4H-SiC, substitutional barium impurity at the carbon site (Ba_{C}), 4H, C(h) site, charge state +2, 2 unpaired electrons / DFT-r2SCAN / displacement of Ba from the lattice site 0.03 Å